DFT results

Compound	Case	Theory	Remark	Result
OH-terminated α-cristobalite SiO₂(101), 4.9 single SiOH/nm²	reaction O-SiH2(NHtBu)* + NH3 → O-SiH2(NH2)* + tBuNH2 (co-reactant's ligand exchange; following O-H* + SiH2(NHtBu)2 → O-SiH2(NHtBu)* + tBuNH2; the grafted Si is bonded to one O of the surface), 1.63 nm² cell	r²SCAN+rVV10	not checked against measurements	E_ads before reaction (negative = bound) -0.68 eV; reaction energy from separated reactants to separated products 0.42 eV; energy of reaction from isolated reactants to isolated products, at the best site identified 0.15 eV
β-Si3N4(0001) with 6.0 NH2 and 6.0 NH per nm²	reaction N-H* + Zr(NEtMe)4 → N-Zr(NEtMe)3* + HNEtMe (first ligand exchange), 1.50 nm² cell	rev-vdW-DF2//r²SCAN+rVV10	not checked against measurements	E_ads before reaction (negative = bound) -0.67 eV; reaction energy from separated reactants to separated products -0.44 eV; energy of reaction from isolated reactants to isolated products, at the best site identified -0.49 eV; energy of the adsorbed products relative to the separated reactants, before desorption -0.24 eV
H-covered 4H-SiC(0001)	reaction NH3(g) + H* → NH2* + H2(g) (exchange with a surface group; the two bonds swap partners) at a surface Si atom, 0.98 nm² cell	HSE06-D3(BJ)//r²SCAN+rVV10	not checked against measurements	E_ads before reaction (negative = bound) -0.12 eV; reaction energy from separated reactants to separated products -0.45 eV; energy of the adsorbed products relative to the separated reactants, before desorption -0.51 eV; product desorption energy 0.06 eV
H-passivated Si(110)	reaction BCl3(g) + H* → BCl2* + HCl(g) (exchange with a surface group; the two bonds swap partners) at a surface Si atom, 1.25 nm² cell	r²SCAN+rVV10	not checked against measurements	E_ads before reaction (negative = bound) -0.27 eV; reaction energy from separated reactants to separated products 0.84 eV; energy of the adsorbed products relative to the separated reactants, before desorption 0.69 eV; product desorption energy 0.15 eV